Simulation summary

## GaN, defect pair of Sn on the Ga site and Fe on the Ga site (SnGa–FeGa), charge 0, spin 2, about Cs symmetry, nucleus: Ga with 4 N at 1.91 to 1.98 Å, 3.27 Å from the atom with the most spin, mean of 2 alike
DD-PBE0 on HSE06 geometries results
remark: the isotropic part lacks core polarization
Fermi contact term for ⁶⁹Ga: 7.99 MHz
anisotropic part (A∥ − a_iso)/2 of the ⁶⁹Ga hyperfine interaction: 0.63 MHz

## β-Ga₂O₃, defect pair of Mg on the Ga site and Mg on the Ga site (MgGa–MgGa), charge +1, spin 3/2, on the Ga site with 6 O at a mean 2.00 Å and the Ga site with 6 O at a mean 2.00 Å, about C1 symmetry, nucleus: Ga with 4 O at 1.81 to 1.91 Å, 3.63 Å from the atom with the most spin
r²SCAN on HSE06 geometries results
remark: the isotropic part lacks core polarization; in a test radical the isotropic part was over 25% off the all-electron value
Fermi contact term for ⁶⁹Ga: -28.0 MHz
anisotropic part (A∥ − a_iso)/2 of the ⁶⁹Ga hyperfine interaction: 0.68 MHz